First-principles data

Crystal & Symmetry & Case & Functional & Distance from the Mn atom to its nearest neighbour, O (charge +7) [Å] & Distance from the Mn atom to its nearest neighbour, O (charge +3) [Å] & Distance from the Mn atom to its nearest neighbour, O (charge +2) [Å] & Distance from the Mn atom to its nearest neighbour, O (charge +1) [Å] \\
\hline
WO3 & P2_1/c, monoclinic & Mn interstitial defect & DD-RSH-CAM & 1.83 & 1.89 & 2.17 & 2.12 \\